DFT results

According to HSE, Sn2Ag8Mg (C2/m) (remark: doubtful: it includes the strain energy of another functional's geometry) has an E_f of -0.05 eV/atom.

At the DFT-LDA level, TaAgSeS2 (Cmcm) (remark: doubtful: it includes the strain energy of another functional's geometry) shows an E_f of -0.76 eV/atom.